| crystal | space group | case | theory | remark | result |
|---|---|---|---|---|---|
| PbSi7 | P3m1 | - | LDA | - | DOS within ~0.2 eV of E_F 0.185 states/eV per atom |
| Mg4Nb2Pd3Au3 | I4/mmm | - | GGA-PBEsol | - | S-wave velocity of the polycrystalline material 2.211 km/s; Debye temperature derived from elastic moduli 291.2 K |
| CsNa2Au3Br6 | C2/m | - | GGA-PBEsol | doubtful | hole conductivity effective mass (directional harmonic mean) 2.066 mₑ |
| ordered PtSe1.5Te0.5 | P3m1 | - | rVV10 | - | DOS within ~0.2 eV of E_F 0.322 states/eV per atom |
| Lu4Ir2AgAuC2 | I4/mmm | +3.38% shear strain between [100] and [001] | r²SCAN | - | mean nearest-neighbor separation 2.348 Å; shortest Ag–X distance (X in the first shell) 3.056 Å; d_max from Ag to its first coordination shell 3.429 Å |
| Mo2SnS6 | P-3m1 | - | r2SCAN+rVV10 | - | lowest ω_opt(Γ) (< 0 if imaginary) 26.09 1/cm |
| Li2GaO2F | P-3m1 | - | r²SCAN | - | ΔH_f -2.6 eV/atom |
| NiCoO2 | R-3m | +3.6% (0001) biaxial strain | LDA | - | lowest ω_opt(Γ) (< 0 if imaginary) 182.9 1/cm |